Within HSE06, the (110) face of PdSe$_2$O$_5$ [C2/c] (top layer SeO, then 2 O, from the bulk band edges) is found to have an ionization energy of 6.2 eV.
Within r2SCAN+U, the (121) face of orthorhombic FeTmO$_3$ (top layer O, then 2 O, O and O, from the bulk band edges) (remark: 4f levels left out) is found to have an ionization energy of 6.7 eV.
The (110) face of cubic AlLaO$_3$ (top layer a half layer of O, then LaAlO, from the bulk band edges) was studied in r2SCAN, where its ionization energy equals 6.7 eV.
The (001) surface of C5H10CuO6 [P21] (ending in O over 2 H, from the bulk band edges) was studied in r2SCAN+rVV10, where its ionization energy equals 6.4 eV.